Task: estimate the DFT-PBE result for an atomically thin sheet of InTe (fixed InSe cell).
Answer: calculated smallest direct gap 1.796 eV

Q: What does HSE06@PBE give for a sheet of GaNbO2Se2?
A: The calculated smallest direct gap is 1.991 eV.